First-principles data

Compound, Space group, Case, Functional, Change in volume [%]
hexagonal Fe4NbSc, "P-6m2, no. 187", under 5 GPa pressure, DFT (PBE), -3.105
tetragonal PbLiN, "P4_2/mmc, no. 131", under 6 GPa pressure, DFT (PBE), -8.379
hexagonal ReMoS4, "P-6m2, no. 187", under 8 GPa pressure, PBE+D3(BJ), -9.688
tetragonal NbBiBa2O6, "P4/mmm, no. 123", under 8 GPa pressure, DFT (PBE), -5.820
HfSi3C4, P3m1, at 3 GPa, DFT (PBE), -1.577
tetragonal TlAsGe2N4, "I-4, no. 82", under 2 GPa pressure, DFT (PBEsol), -1.767
tetragonal TiHfCaBaO6, "I-4, no. 82", under 7.5 GPa pressure, DFT-LDA, -3.707
Ag3Bi2SbS6, P-3m1, at 6 GPa, DFT (PBE), -7.629
HgAlO2, R-3m, at 8 GPa, DFT (PBEsol), -5.109
rhombohedral Hg2AsF, "R3m, no. 160", under 1 GPa pressure, DFT (PBE), -3.906
trigonal TiSiO4, "P-3m1, no. 164", under 2 GPa pressure, r2SCAN meta-GGA, -1.646
tetragonal Al2Mn3La3C2, "P-4m2, no. 115", under 4 GPa pressure, DFT (PBEsol), -5.899
BaAgBi, P63/mmc, at 1.5 GPa, r2SCAN meta-GGA, -3.773
rhombohedral Sn5C4Ge, "R3m, no. 160", under 10 GPa pressure, DFT (PBEsol), -8.791
tetragonal InCd2SbO2, "I4/mmm, no. 139", under 5 GPa pressure, DFT (PBEsol), -5.040
rhombohedral NbTa5N6, "R3, no. 146", under 6 GPa pressure, DFT (PBEsol), -2.274